Calculated properties

crystal & symmetry & case & theory & remark & surface energy [J/m2] \\
\hline
Fe4GaS8(210) surface & F-43m, no. 216 & ISPIN = 1 & DFT (PBEsol) & - & 0.48 \\
NaBaFe3O6(321) surface & Ia-3, no. 206 & - & r2SCAN+U & may be polar & 0.83 \\
Ag2ScInTe4 & I-4 & (100) surface & r2SCAN meta-GGA & - & 0.45 \\
Fe2GeO5(101) surface & P42/mbc, no. 135 & - & r2SCAN meta-GGA & - & 1.15 \\
cyclododecasulfur (sulphur) & - & (100) face & r2SCAN+rVV10 & - & 0.13 \\
AgCu2AsS4 & Pmn21 & (230) surface & r2SCAN meta-GGA & - & 0.29 \\
Re3Co(111) surface & Pm-3n, no. 223 & ISPIN = 1 & DFT (PBEsol) & - & 3.28 \\
lanthanum yttrium oxide(101) surface & Ibca, no. 73 & - & r2SCAN meta-GGA & - & 1.06 \\
KSb(101) surface & P21/c, no. 14 & - & r2SCAN+rVV10 & - & 0.27 \\
palladium silicide(20-21) surface & P-62m, no. 189 & - & r2SCAN meta-GGA & - & 1.52 \\
CaCd4O5(310) surface & I4/m, no. 87 & - & r2SCAN meta-GGA & - & 0.78 \\
CrCoAl2 & P4/mmm & (102) surface & r2SCAN meta-GGA & - & 1.87 \\
chloryl fluoride(100) surface & P212121, no. 19 & - & r2SCAN meta-GGA & - & 0.05 \\
HfTi3Fe2Pd3Sn4(100) surface & P42mc, no. 105 & - & r2SCAN meta-GGA & - & 1.66 \\
TiW4SiB2 & I4/mcm & (110) surface & r2SCAN meta-GGA & - & 3.21 \\
CoAs2 & Pnnm & (201) surface, no spin & r2SCAN meta-GGA & - & 1.33 \\
Zn2SnSb2Te(10-11) surface & R3m, no. 160 & - & r2SCAN+rVV10 & - & 0.48 \\
Hg3P2I2(01-12) surface & R-3m, no. 166 & - & r2SCAN+rVV10 & may be polar & 0.63 \\
Mn2PdSi(111) surface & Fm-3m, no. 225 & - & r2SCAN meta-GGA & perhaps lowered by a distortion & 1.40 \\
V2P & Pnnm & (010) surface & r2SCAN meta-GGA & - & 2.34 \\
FrNdCdPo2Te(010) surface & Cmcm, no. 63 & - & r2SCAN+rVV10 & may be polar & 0.40 \\
Nb5MoBiSb(112) surface & Pmm2, no. 25 & - & r2SCAN meta-GGA & - & 2.02 \\
Nb4P3 & I-43d & (110) surface & r2SCAN meta-GGA & - & 1.92 \\
ZrNb2Fe5(02-21) surface & R3m, no. 160 & - & r2SCAN meta-GGA & - & 2.49 \\